Simulation summary

According to r2SCAN, ZnAlInTiO6 (R3) has a directional harmonic mean hole mass ⟨1/m_h*⟩⁻¹ of 1.729 m_0, a highest phonon frequency at q = 0 for the cell used in the calculation of 697.6 cm⁻¹ and a mixing enthalpy with respect to R3 ZnIn2TiO6 and R3 ZnAl2TiO6 of 28.89 meV/atom.
At the r²SCAN+rVV10 level, lithium iron fluoride (LiFeF4) (Cmmm) shows a directional harmonic mean hole mass ⟨1/m_h*⟩⁻¹ of 1.937 m_0 and a largest single-site spin moment (m_max) of 4.112 Bohr magnetons.
At the PBEsol level, rubidium potassium sodium antimonide (RbKNaSb) (F-43m) shows a directional harmonic mean hole mass ⟨1/m_h*⟩⁻¹ of 0.274 m_0, a G_Hill of 7.96 GPa, a Hill Young's modulus E_H of 20.58 GPa, a C11 of 26.15 GPa and a C12 of 11.82 GPa.
According to TM, scandium gallium aluminum nitride (ScGaAl2N4) (Cmmm) has a directional harmonic mean hole mass ⟨1/m_h*⟩⁻¹ of 0.595 m_0.
At the PBEsol level, KCsGe2F6 (Pm) (remark: doubtful: two programs disagree under PBEsol) shows a directional harmonic mean hole mass ⟨1/m_h*⟩⁻¹ of 1.434 m_0.
At the r2SCAN level, Pb5SSe3Te (I4mm) shows a directional harmonic mean hole mass ⟨1/m_h*⟩⁻¹ of 0.277 m_0.
At the rMS-RPBEl level, scandium gallium nitride (Sc5GaN6) (P2/m) shows a directional harmonic mean hole mass ⟨1/m_h*⟩⁻¹ of 0.404 m_0.
According to PBEsol+SOC, aluminum tungsten oxide (Al6WO12) (R-3) (remark: doubtful) has a directional harmonic mean hole mass ⟨1/m_h*⟩⁻¹ of 0.987 m_0.
At the PBEsol level, CsGeH3 (R3m) shows a directional harmonic mean hole mass ⟨1/m_h*⟩⁻¹ of 0.379 m_0, a G_Hill of 6.66 GPa, a Hill Young's modulus E_H of 16.90 GPa, a C11 of 20.19 GPa and a C12 of 7.96 GPa.
According to WC, MgLi2GeSe2S2 (C2) has a directional harmonic mean hole mass ⟨1/m_h*⟩⁻¹ of 0.605 m_0 and a mixing enthalpy with respect to I-4 Li2MgGeS4 and I-4 Li2MgGeSe4 of 3.682 meV/atom.
According to optPBE-vdW, AsScSeTe2 (R-3m) has a directional harmonic mean hole mass ⟨1/m_h*⟩⁻¹ of 0.184 m_0.
At the r²SCAN+rVV10 level, AgIn2AsS2 (I-4m2) (remark: doubtful: the gap is so narrow that the bands may be inverted) shows a directional harmonic mean hole mass ⟨1/m_h*⟩⁻¹ of 0.120 m_0.
At the r2SCAN level, MgScCuTe3 (P21/m) (remark: doubtful) shows a directional harmonic mean hole mass ⟨1/m_h*⟩⁻¹ of 0.432 m_0.
According to MVS, Zn5HgSe2Te4 (P3m1) has a directional harmonic mean hole mass ⟨1/m_h*⟩⁻¹ of 0.392 m_0.
At the MGGAC level, zinc zirconium titanium nitride (Zn3Zr2TiN6) (P31m) shows a directional harmonic mean hole mass ⟨1/m_h*⟩⁻¹ of 0.511 m_0.
According to PBEsol, lithium zinc arsenide (Li4ZnAs2) (R-3m) has a directional harmonic mean hole mass ⟨1/m_h*⟩⁻¹ of 0.534 m_0, a G_Hill of 12.70 GPa, a Hill Young's modulus E_H of 33.51 GPa, a C11 of 67.65 GPa and a C12 of 9.83 GPa.